First-principles data

We ran DFT (r2SCAN) on an In atom (neighbours O at 2.00, 2.11, 2.17, 2.24 and 2.25 Å; nearest metal Ga at 3.09 Å; 2.81 Å from the defect) at interstitial H (charge +1; as a hydroxyl; nearest metals Zn at 2.4 Å, Ga at 2.5 Å, In at 2.8 Å, In at 2.9 Å and Zn at 2.9 Å) in InGaZnO₄ in the amorphous state (remark: such values missed their lab check, which had only other elements; a learned potential made the glass; includes a lasting rearrangement of the glass) and found that its C_Q (e²qQ/h) of ¹¹⁵In is -265 MHz and its electric-field-gradient (EFG) asymmetry η is 0.72.